First-principles data

- surface-hydroxylated m-ZrO<sub>2</sub>(-111) (4.5 OH_br/nm²), surface O atom (bonded to 3 Zr, and to Si of the adsorbate; 0.9 Å below the adsorbate-free surface's top heavy atom) beside intact adsorbed SiH2I2, coverage = 0.75/nm2: PBEsol ΔSCF on r2SCAN+rVV10 geometries (remark: its lab check passed, but had no case like this; at best metastable, as a reacted form is lower; a bond of the surface opens) O 1s BE (vs. E<sub>vac</sub> of the adsorbate-free surface, one-point calibration to experiment) 535.25 eV, O 1s CLS relative to the substrate component 0.42 eV
- Si diffusion along the coincidence interface of Ru(0001) with N-terminated TiN(111), coincidence-site match of 16:13 surface cells, θ = 13.9°, TiN strain 0.3%, 0.3%: DFT (r2SCAN) (remark: this method missed its lab check; an idealized interface) migration barrier of the Si_Ru–V_Ru complex in the [2-1-10] direction 2.22 eV, migration barrier of the Si_Ru–V_Ru complex in the [01-10] direction 2.22 eV
- V_O near the interface of an amorphous Al<sub>2</sub>O<sub>3</sub> layer on bixbyite In<sub>2</sub>O<sub>3</sub>(001), distance to interface 2 = 4.1 Å, in a-Al<sub>2</sub>O<sub>3</sub>, Al coordination number 3: hybrid DFT (HSE06) (remark: one site in one model) total spin moment in charge state +2 0.00 μB, d(Al–Al), shortest across the vacancy in the +2 charge state 3.05 angstrom
- dangling-bond center As2O≡In• near the interface between Al<sub>2</sub>O<sub>3</sub> and an In-terminated InAs(001) substrate, 0.7 Å into the InAs from interface 2, the lower cation-terminated (001) face of InAs against Al2O3, total charge 0, reaction: In• + H2 → In-H + H: HISS (remark: one path at one site in one model; not checked against measurements) reaction energy referenced to isolated reactants, with the products fully separated 1.93 eV
- the reaction Ti(N(CH3)2)2Cl2* → Ti(CH3NCH2)(N(CH3)2)Cl2* + H* on Al-terminated γ-TiAl(110) precovered with 3.7 CH3CH(CH2)CH3 per nm², 1.37 nm² cell: rev-vdW-DF2 (remark: this method missed its lab check on clean surfaces' barriers; the surface itself rearranges; the barrier may be too high, as the path starts above the reactants' lowest state; the layer rearranges into a higher form than its reference, and a lower one may exist; may include a further rebuilding of the surface) E<sub>TS</sub> − E<sub>IS</sub>, with the adsorbed reactant as initial state 2.07 eV
- single layer of NbOI<sub>2</sub>-type NbOI<sub>2</sub>, +4% uniaxial strain along the halogen-bridged axis, other axis clamped, relaxed from a polar start: HSE06 on r2SCAN+rVV10 geometries (remark: not checked against measurements) valence band maximum relative to the vacuum above (at X) -5.880 eV, Γ-point CB edge position vs. top vacuum level -4.213 eV
- bare (10-10) face of GaN, S atom (bonded to H and C, and to Ga of the surface) of intact adsorbed EtSH, coverage = 1.01/nm2: r2SCAN ΔSCF on r2SCAN+rVV10 geometries (remark: its lab check passed, but had no case like this; at best metastable, as a reacted form is lower) S 2p3/2 BE (vs. E<sub>vac</sub> of the adsorbate-free surface, one-point calibration to experiment) 169.43 eV
- ZB gallium(III) arsenide, Si-Si pair (SiAs–SiAs), charge -1, spin 1/2, about C2v symmetry, nucleus: Ga with 1 Si at 2.41 Å and 3 As at 2.46 to 2.49 Å, 2.41 Å from the atom with the most spin, mean of 2 alike: PBEsol on HSE06 geometries (remark: probably depends on the cell's size; the isotropic part lacks core polarization) A<sub>iso</sub>(⁶⁹Ga) 50.5 MHz, b(⁶⁹Ga) (axial hf term, A∥ = a + 2b) 10.2 MHz